Relaxed structures from a DFT study of these cases, among others:
- an antiparallel bilayer of CdI2-type ZnBr2 on SnSe2 in AbC AcB stacking; sites lettered from the bottom, anions in capitals, strained to a common lattice
- an antiparallel bilayer of CdI2-type ZnBr2 on SnSe2 in AbC BaC stacking; sites lettered from the bottom, anions in capitals, strained to a common lattice
- an antiparallel bilayer of CdI2-type ZnBr2 on SnSe2 midway between AbC AcB and AbC BaC stacking; sites lettered from the bottom, anions in capitals, strained to a common lattice
- an antiparallel bilayer of CdI2-type ZnBr2 on SnSe2 in AbC CbA stacking; sites lettered from the bottom, anions in capitals, strained to a common lattice
- an antiparallel bilayer of CdI2-type ZnBr2 on SnSe2 sliding from AbC AcB to AbC BaC stacking; sites lettered from the bottom, anions in capitals, strained to a common lattice
- an antiparallel bilayer of CdI2-type ZnBr2 on SnSe2 with its upper layer shifted 1/6 of the cell's long diagonal from AbC CbA stacking; sites lettered from the bottom, anions in capitals, strained to a common lattice
- an antiparallel bilayer of CdI2-type ZnBr2 on SnSe2 with its upper layer shifted 5/12 of the cell's long diagonal from AbC CbA stacking; sites lettered from the bottom, anions in capitals, strained to a common lattice
- an antiparallel bilayer of CdI2-type ZnBr2 on SnSe2 with its upper layer shifted 7/12 of the cell's long diagonal from AbC CbA stacking; sites lettered from the bottom, anions in capitals, strained to a common lattice

They can include metastable forms, forms that only their symmetry keeps from distorting, and reference structures, such as a clean host or a free molecule. Many lattices were held, and may come from another functional.

A free-standing sheet (2 Br, 2 Se, 1 Sn and 1 Zn atoms), relaxed in r2SCAN+rVV10:
6
Lattice="3.2722 -1.8892 0 3.2722 1.8892 0 0 0 24" pbc="T T F"
Se 0 0 7.003
Sn 2.181 0 8.595
Se 4.363 0 10.187
Br 4.363 0 14.076
Zn 2.181 0 15.536
Br 0 0 16.997

A free-standing sheet (2 Br, 2 Se, 1 Sn and 1 Zn atoms), relaxed in r2SCAN+rVV10 with the layers' lateral shift held:
6
Lattice="3.2722 -1.8892 0 3.2722 1.8892 0 0 0 24" pbc="T T F"
Se 0.006 0 7.138
Sn 2.184 0 8.73
Se 4.354 0 10.323
Br 5.475 0 13.94
Zn 3.259 0 15.401
Br 1.083 0 16.861

A free-standing sheet (2 Br, 2 Se, 1 Sn and 1 Zn atoms), relaxed in r2SCAN+rVV10:
6
Lattice="3.2722 -1.8892 0 3.2722 1.8892 0 0 0 24" pbc="T T F"
Se 0 0 7.315
Sn 2.181 0 8.907
Se 4.363 0 10.5
Br 0 0 13.764
Zn 4.363 0 15.224
Br 2.181 0 16.684

A free-standing sheet (2 Br, 2 Se, 1 Sn and 1 Zn atoms), relaxed in r2SCAN+rVV10 with the layers' lateral shift held:
6
Lattice="3.2722 -1.8892 0 3.2722 1.8892 0 0 0 24" pbc="T T F"
Se 6.541 0 7.285
Sn 2.179 0 8.876
Se 4.368 0 10.469
Br 0.541 0 13.794
Zn 4.909 0 15.254
Br 2.729 0 16.715

A free-standing sheet (2 Br, 2 Se, 1 Sn and 1 Zn atoms), relaxed in r2SCAN+rVV10 with the layers' lateral shift held:
6
Lattice="3.2722 -1.8892 0 3.2722 1.8892 0 0 0 24" pbc="T T F"
Se 6.542 0 7.264
Sn 2.18 0 8.856
Se 4.366 0 10.448
Br 1.094 0 13.815
Zn 5.452 0 15.275
Br 3.27 0 16.735

A free-standing sheet (2 Br, 2 Se, 1 Sn and 1 Zn atoms), relaxed in r2SCAN+rVV10 with the layers' lateral shift held:
6
Lattice="3.2722 -1.8892 0 3.2722 1.8892 0 0 0 24" pbc="T T F"
Se 0 0 7.284
Sn 2.182 0 8.875
Se 4.362 0 10.468
Br 1.651 0 13.795
Zn 5.99 0 15.256
Br 3.812 0 16.716

A free-standing sheet (2 Br, 2 Se, 1 Sn and 1 Zn atoms), relaxed in r2SCAN+rVV10:
6
Lattice="3.2722 -1.8892 0 3.2722 1.8892 0 0 0 24" pbc="T T F"
Se 0 0 7.314
Sn 2.181 0 8.905
Se 4.363 0 10.498
Br 2.181 0 13.765
Zn 0 0 15.225
Br 4.363 0 16.686

A free-standing sheet (2 Br, 2 Se, 1 Sn and 1 Zn atoms), relaxed in r2SCAN+rVV10 with the layers' lateral shift held:
6
Lattice="3.2722 -1.8892 0 3.2722 1.8892 0 0 0 24" pbc="T T F"
Se 6.54 0 7.137
Sn 2.179 0 8.729
Se 4.369 0 10.322
Br 3.25 0 13.941
Zn 1.103 0 15.402
Br 5.464 0 16.862

A free-standing sheet (2 Br, 2 Se, 1 Sn and 1 Zn atoms), relaxed in rev-vdW-DF2:
6
Lattice="3.2902 -1.8996 0 3.2902 1.8996 0 0 0 24" pbc="T T F"
Se 0 0 6.995
Sn 2.193 0 8.612
Se 4.387 0 10.231
Br 4.387 0 14.056
Zn 2.193 0 15.531
Br 0 0 17.005

A free-standing sheet (2 Br, 2 Se, 1 Sn and 1 Zn atoms), relaxed in rev-vdW-DF2 with the layers' lateral shift held:
6
Lattice="3.2902 -1.8996 0 3.2902 1.8996 0 0 0 24" pbc="T T F"
Se 0.008 0 7.13
Sn 2.198 0 8.746
Se 4.375 0 10.365
Br 5.505 0 13.921
Zn 3.283 0 15.397
Br 1.083 0 16.87

A free-standing sheet (2 Br, 2 Se, 1 Sn and 1 Zn atoms), relaxed in rev-vdW-DF2:
6
Lattice="3.2902 -1.8996 0 3.2902 1.8996 0 0 0 24" pbc="T T F"
Se 0 0 7.319
Sn 2.193 0 8.936
Se 4.387 0 10.554
Br 0 0 13.733
Zn 4.387 0 15.207
Br 2.193 0 16.68

A free-standing sheet (2 Br, 2 Se, 1 Sn and 1 Zn atoms), relaxed in rev-vdW-DF2 with the layers' lateral shift held:
6
Lattice="3.2902 -1.8996 0 3.2902 1.8996 0 0 0 24" pbc="T T F"
Se 6.575 0 7.282
Sn 2.191 0 8.899
Se 4.395 0 10.517
Br 0.544 0 13.769
Zn 4.936 0 15.244
Br 2.745 0 16.717

A free-standing sheet (2 Br, 2 Se, 1 Sn and 1 Zn atoms), relaxed in rev-vdW-DF2 with the layers' lateral shift held:
6
Lattice="3.2902 -1.8996 0 3.2902 1.8996 0 0 0 24" pbc="T T F"
Se 6.577 0 7.258
Sn 2.192 0 8.875
Se 4.392 0 10.493
Br 1.101 0 13.794
Zn 5.482 0 15.268
Br 3.287 0 16.742

A free-standing sheet (2 Br, 2 Se, 1 Sn and 1 Zn atoms), relaxed in rev-vdW-DF2 with the layers' lateral shift held:
6
Lattice="3.2902 -1.8996 0 3.2902 1.8996 0 0 0 24" pbc="T T F"
Se 0 0 7.278
Sn 2.194 0 8.894
Se 4.386 0 10.512
Br 1.658 0 13.774
Zn 6.028 0 15.249
Br 3.83 0 16.722

A free-standing sheet (2 Br, 2 Se, 1 Sn and 1 Zn atoms), relaxed in rev-vdW-DF2:
6
Lattice="3.2902 -1.8996 0 3.2902 1.8996 0 0 0 24" pbc="T T F"
Se 0 0 7.319
Sn 2.193 0 8.935
Se 4.387 0 10.553
Br 2.193 0 13.734
Zn 0 0 15.208
Br 4.387 0 16.681

A free-standing sheet (2 Br, 2 Se, 1 Sn and 1 Zn atoms), relaxed in rev-vdW-DF2 with the layers' lateral shift held:
6
Lattice="3.2902 -1.8996 0 3.2902 1.8996 0 0 0 24" pbc="T T F"
Se 6.575 0 7.128
Sn 2.19 0 8.745
Se 4.396 0 10.363
Br 3.266 0 13.923
Zn 1.104 0 15.398
Br 5.501 0 16.872

A free-standing sheet (2 Br, 2 Se, 1 Sn and 1 Zn atoms), relaxed in optB86b-vdW:
6
Lattice="3.2827 -1.8953 0 3.2827 1.8953 0 0 0 24" pbc="T T F"
Se 0 0 6.999
Sn 2.188 0 8.616
Se 4.377 0 10.236
Br 4.377 0 14.052
Zn 2.188 0 15.527
Br 0 0 17.001

A free-standing sheet (2 Br, 2 Se, 1 Sn and 1 Zn atoms), relaxed in optB86b-vdW with the layers' lateral shift held:
6
Lattice="3.2827 -1.8953 0 3.2827 1.8953 0 0 0 24" pbc="T T F"
Se 0.008 0 7.132
Sn 2.193 0 8.749
Se 4.365 0 10.369
Br 5.493 0 13.919
Zn 3.276 0 15.395
Br 1.08 0 16.868

A free-standing sheet (2 Br, 2 Se, 1 Sn and 1 Zn atoms), relaxed in optB86b-vdW:
6
Lattice="3.2827 -1.8953 0 3.2827 1.8953 0 0 0 24" pbc="T T F"
Se 0 0 7.317
Sn 2.188 0 8.934
Se 4.377 0 10.553
Br 0 0 13.734
Zn 4.377 0 15.21
Br 2.188 0 16.683

A free-standing sheet (2 Br, 2 Se, 1 Sn and 1 Zn atoms), relaxed in optB86b-vdW with the layers' lateral shift held:
6
Lattice="3.2827 -1.8953 0 3.2827 1.8953 0 0 0 24" pbc="T T F"
Se 6.56 0 7.282
Sn 2.186 0 8.9
Se 4.385 0 10.519
Br 0.543 0 13.769
Zn 4.925 0 15.244
Br 2.739 0 16.717

A free-standing sheet (2 Br, 2 Se, 1 Sn and 1 Zn atoms), relaxed in optB86b-vdW with the layers' lateral shift held:
6
Lattice="3.2827 -1.8953 0 3.2827 1.8953 0 0 0 24" pbc="T T F"
Se 6.562 0 7.258
Sn 2.187 0 8.875
Se 4.382 0 10.494
Br 1.097 0 13.794
Zn 5.47 0 15.269
Br 3.281 0 16.742

A free-standing sheet (2 Br, 2 Se, 1 Sn and 1 Zn atoms), relaxed in optB86b-vdW with the layers' lateral shift held:
6
Lattice="3.2827 -1.8953 0 3.2827 1.8953 0 0 0 24" pbc="T T F"
Se 0 0 7.278
Sn 2.189 0 8.895
Se 4.376 0 10.514
Br 1.654 0 13.773
Zn 6.014 0 15.249
Br 3.821 0 16.723

A free-standing sheet (2 Br, 2 Se, 1 Sn and 1 Zn atoms), relaxed in optB86b-vdW:
6
Lattice="3.2827 -1.8953 0 3.2827 1.8953 0 0 0 24" pbc="T T F"
Se 0 0 7.316
Sn 2.188 0 8.933
Se 4.377 0 10.552
Br 2.188 0 13.736
Zn 0 0 15.21
Br 4.377 0 16.684

A free-standing sheet (2 Br, 2 Se, 1 Sn and 1 Zn atoms), relaxed in optB86b-vdW with the layers' lateral shift held:
6
Lattice="3.2827 -1.8953 0 3.2827 1.8953 0 0 0 24" pbc="T T F"
Se 6.56 0 7.129
Sn 2.185 0 8.747
Se 4.386 0 10.366
Br 3.258 0 13.921
Zn 1.102 0 15.397
Br 5.488 0 16.871

A free-standing sheet (2 Br, 2 Se, 1 Sn and 1 Zn atoms), relaxed in LDA:
6
Lattice="3.2226 -1.8606 0 3.2226 1.8606 0 0 0 24" pbc="T T F"
Se 0 0 7.081
Sn 2.148 0 8.681
Se 4.297 0 10.283
Br 4.297 0 14.043
Zn 2.148 0 15.482
Br 0 0 16.918

A free-standing sheet (2 Br, 2 Se, 1 Sn and 1 Zn atoms), relaxed in LDA with the layers' lateral shift held:
6
Lattice="3.2226 -1.8606 0 3.2226 1.8606 0 0 0 24" pbc="T T F"
Se 0.006 0 7.223
Sn 2.152 0 8.823
Se 4.287 0 10.425
Br 5.384 0 13.901
Zn 3.218 0 15.34
Br 1.065 0 16.776

A free-standing sheet (2 Br, 2 Se, 1 Sn and 1 Zn atoms), relaxed in LDA:
6
Lattice="3.2226 -1.8606 0 3.2226 1.8606 0 0 0 24" pbc="T T F"
Se 0 0 7.432
Sn 2.148 0 9.031
Se 4.297 0 10.634
Br 0 0 13.691
Zn 4.297 0 15.132
Br 2.148 0 16.568

A free-standing sheet (2 Br, 2 Se, 1 Sn and 1 Zn atoms), relaxed in LDA with the layers' lateral shift held:
6
Lattice="3.2226 -1.8606 0 3.2226 1.8606 0 0 0 24" pbc="T T F"
Se 6.44 0 7.398
Sn 2.146 0 8.997
Se 4.305 0 10.6
Br 0.535 0 13.726
Zn 4.835 0 15.166
Br 2.687 0 16.602

A free-standing sheet (2 Br, 2 Se, 1 Sn and 1 Zn atoms), relaxed in LDA with the layers' lateral shift held:
6
Lattice="3.2226 -1.8606 0 3.2226 1.8606 0 0 0 24" pbc="T T F"
Se 6.441 0 7.367
Sn 2.147 0 8.966
Se 4.302 0 10.569
Br 1.077 0 13.757
Zn 5.37 0 15.197
Br 3.22 0 16.633

A free-standing sheet (2 Br, 2 Se, 1 Sn and 1 Zn atoms), relaxed in LDA with the layers' lateral shift held:
6
Lattice="3.2226 -1.8606 0 3.2226 1.8606 0 0 0 24" pbc="T T F"
Se -0.001 0 7.396
Sn 2.149 0 8.995
Se 4.297 0 10.597
Br 1.623 0 13.729
Zn 5.904 0 15.168
Br 3.752 0 16.604

A free-standing sheet (2 Br, 2 Se, 1 Sn and 1 Zn atoms), relaxed in LDA:
6
Lattice="3.2226 -1.8606 0 3.2226 1.8606 0 0 0 24" pbc="T T F"
Se 0 0 7.432
Sn 2.148 0 9.03
Se 4.297 0 10.633
Br 2.148 0 13.693
Zn 0 0 15.133
Br 4.297 0 16.569

A free-standing sheet (2 Br, 2 Se, 1 Sn and 1 Zn atoms), relaxed in LDA with the layers' lateral shift held:
6
Lattice="3.2226 -1.8606 0 3.2226 1.8606 0 0 0 24" pbc="T T F"
Se 6.441 0 7.22
Sn 2.146 0 8.82
Se 4.303 0 10.422
Br 3.207 0 13.904
Zn 1.079 0 15.343
Br 5.381 0 16.78

A free-standing sheet (2 Br, 2 Se, 1 Sn and 1 Zn atoms), relaxed in r2SCAN+rVV10 with the layers' lateral shift held:
6
Lattice="3.2722 -1.8892 0 3.2722 1.8892 0 0 0 24" pbc="T T F"
Se 3.27 1.883 7.207
Sn 2.181 -0.003 8.799
Se 4.365 0.009 10.391
Br 1.094 0.459 13.873
Zn 5.452 0.476 15.333
Br 3.27 0.482 16.793
